Simulation summary

Sn5MgO6 in P4mm, #99 by SevenNet-0+D3(BJ) (machine-learned potential) => volume 17.5 Å^3/atom